{"compound": "rhombohedral YCu3Se3", "space_group": "#148", "method": "r2SCAN meta-GGA", "C11 [GPa]": 117, "C12 [GPa]": 44.0, "C13 [GPa]": 39.5, "C33 [GPa]": 125, "C44 [GPa]": 16.2, "C14 [GPa]": 1.4}